{"compound": "gallium sulfide (GaS)", "space_group": "R-3m", "method": "r2SCANh", "net moment [μB per atom]": 0.00}